Simulation summary

Q: What does r2SCAN give for an Al-on-Ni substitution (AlNi) (site 1 of 2) in alpha-NiMoO<sub>4</sub> (site fraction 1/4)?
A: The lattice parameter a is 9.485 Å, the unit-cell parameter b is 8.609 Å, the unit-cell parameter c is 7.646 Å, the ⟨d⟩ from the doped site to its 6 NNs is 1.924 Å and the change in average atomic volume is -2.045 %.

Q: What does PET-OMat-S (machine-learned potential) give for CaCoTeO<sub>5</sub> (C2/c) (remark: without LO-TO splitting)?
A: The top zone-centre optical mode is 714 1/cm.

Q: What does r²SCAN+SOC give for ZrAg<sub>2</sub>In (P4mm)?
A: The density of states N(E) averaged over approximately E<sub>F</sub> ± 0.4 eV is 0.560 states/eV per atom.

Q: What does LDA give for a Cd-on-Mg substitution (CdMg) in Mg<sub>2</sub>Pt<sub>9</sub>Sb (P4/mmm) (site fraction 1/8)?
A: The density of states N(E) averaged over approximately E<sub>F</sub> ± 0.4 eV is 0.636 states/eV per atom.